We ran ωB97M-V//ωB97X-D3(BJ) on gaseous TeHPh (name: hydrido(phenyl)tellurium) (remark: the ion is at best metastable) and found that its Te 5p share of the extra electron's orbital in the relaxed anion is 50 %, its C 2p share of the extra electron's orbital in the relaxed anion is 22 %, its C 2s share of the extra electron's orbital in the relaxed anion is 10 %, its H 1s share of the extra electron's orbital in the relaxed anion is 8 %, its share of the extra electron's orbital in the relaxed anion that lies outside the free atoms' occupied shells is 9 % and its root-mean-square radius of the extra electron's orbital in the relaxed anion is 2.3 Å. When gaseous TeH(OEt) (name: ethoxohydridotellurium) is calculated with ωB97M-V//ωB97X-D3(BJ), the Te 5p share of the extra electron's orbital in the relaxed anion is 66 %, the O 2p share of the extra electron's orbital in the relaxed anion is 23 %, the share of the extra electron's orbital in the relaxed anion that lies outside the free atoms' occupied shells is 5 % and the root-mean-square radius of the extra electron's orbital in the relaxed anion is 2.1 Å. When gaseous Te(SiH3) (name: (silyl)tellurium) is calculated with ωB97M-V//ωB97X-D3(BJ), the Te 5p share of the extra electron's orbital in the relaxed anion is 92 %, the H 1s share of the extra electron's orbital in the relaxed anion is 5 % and the root-mean-square radius of the extra electron's orbital in the relaxed anion is 1.8 Å. We ran ωB97M-V//ωB97X-D3(BJ) on gaseous TeHCl (name: chlorohydridotellurium) and found that its Te 5p share of the extra electron's orbital in the relaxed anion is 67 %, its Cl 3p share of the extra electron's orbital in the relaxed anion is 29 % and its root-mean-square radius of the extra electron's orbital in the relaxed anion is 2.1 Å. When gaseous TeI2 (name: tellurium diiodide) is calculated with ωB97M-V//ωB97X-D3(BJ), the Te 5p share of the extra electron's orbital in the relaxed anion is 80 %, the I 5p share of the extra electron's orbital in the relaxed anion is 20 % and the root-mean-square radius of the extra electron's orbital in the relaxed anion is 2.1 Å. We ran ωB97M-V//ωB97X-D3(BJ) on gaseous TeO (name: tellurium monoxide) and found that its Te 5p share of the extra electron's orbital in the relaxed anion is 65 %, its O 2p share of the extra electron's orbital in the relaxed anion is 31 % and its root-mean-square radius of the extra electron's orbital in the relaxed anion is 1.8 Å. When gaseous TeBr(NH2) (name: amidobromotellurium) is calculated with ωB97M-V//ωB97X-D3(BJ), the Te 5p share of the extra electron's orbital in the relaxed anion is 65 %, the Br 4p share of the extra electron's orbital in the relaxed anion is 27 %, the N 2p share of the extra electron's orbital in the relaxed anion is 4 % and the root-mean-square radius of the extra electron's orbital in the relaxed anion is 2.2 Å. When gaseous Te(NH2)2 (name: diamidotellurium) is calculated with ωB97M-V//ωB97X-D3(BJ), the Te 5p share of the extra electron's orbital in the relaxed anion is 53 %, the N 2p share of the extra electron's orbital in the relaxed anion is 38 %, the Te 5s share of the extra electron's orbital in the relaxed anion is 4 %, the share of the extra electron's orbital in the relaxed anion that lies outside the free atoms' occupied shells is 4 % and the root-mean-square radius of the extra electron's orbital in the relaxed anion is 2.1 Å.